Calculated properties

Within DFT-r2SCAN, Pd2PtAg intermetallic (space group R-3m) is found to have an interband ε_2 at 0.5 eV of 88, an interband ε_2 at 0.75 eV of 54, an interband ε_2 at 1 eV of 34, an interband ε_2 at 1.25 eV of 27, an interband ε_2 at 1.5 eV of 24 and an interband ε_2 at 2 eV of 17.